At the PET-OMAD-S (machine-learned potential) level, Hf2ZrNbO8 (P-4m2) (-0.5% biaxial strain in the (110) plane) shows a mean atomic volume of 11 A^3/atom.
According to DFT-PBEsol, MgCd2ZnO4 (magnesium cadmium zinc oxide) (P3m1) has a mean atomic volume of 14 A^3/atom.